crystal; space group; functional; result
PtSbSr; P-6m2; r2SCAN+rVV10; "average phonon frequency of the Sr atoms 102 cm-1; average phonon frequency of the Pt atoms 87 cm-1; average phonon frequency of the Sb atoms 129 cm-1"
LSO (Lu2O5Si); -; r²SCAN; "average phonon frequency of the Lu atoms 136 cm-1; average phonon frequency of the Si atoms 600 cm-1; average phonon frequency of the O atoms 475 cm-1"
Bi2Pb3S6; C2/m; r2SCAN+rVV10; "average phonon frequency of the Pb atoms 60 cm-1; average phonon frequency of the Bi atoms 76 cm-1; average phonon frequency of the S atoms 185 cm-1"
Zr3Pt4Sb4; I-42m; r²SCAN; "average phonon frequency of the Zr atoms 191 cm-1; average phonon frequency of the Pt atoms 113 cm-1; average phonon frequency of the Sb atoms 141 cm-1"